* GeCl₂F₃I in No. 64, under 0.5 GPa: HSE06+D3(BJ) mean atomic volume 22.2 A^3/atom